DFT results

compound, case, functional, remark, result
reaction SiH3CH3* → CH3* + SiH3* on Ni/Si-terminated NiSi(111) precovered with 1.9 Me-amd per nm², "1.54 nm² cell, Me-amd: N,N'-dimethylacetamidinate", harmonic transition-state theory on optB88-vdW//rev-vdW-DF2, "the same calculation in rev-vdW-DF2 missed its lab check on clean surfaces' barriers; the barrier may be too high, as the path starts above the reactants' lowest state; the layer rearranges into a higher form than its reference, and a lower one may exist; the search may have missed a lower arrangement of the layer; only an estimate, as no saddle converged", "log10 of the forward rate constant in s⁻¹ (200 °C) -8.8; log10 of the forward rate constant in s⁻¹ (300 °C) -5.3; log10 of the forward rate constant in s⁻¹ (400 °C) -2.9; log10 of the reaction probability per collision from the gas (300 °C, if the layer doesn't block it) -16.3"
reaction chd* → cyclo[CH2CHCHCHCHCH]* + H* on Ru(0001) precovered with 1.9 (Cp) per nm², "1.59 nm² cell, chd: 1,3-cyclohexadiene", harmonic transition-state theory on RPBE//rev-vdW-DF2, "may be too fast, as any rise to the separated fragments isn't counted", log10 of the forward rate constant in s⁻¹ (200 °C) 11.9; log10 of the forward rate constant in s⁻¹ (300 °C) 12.1; log10 of the forward rate constant in s⁻¹ (400 °C) 12.3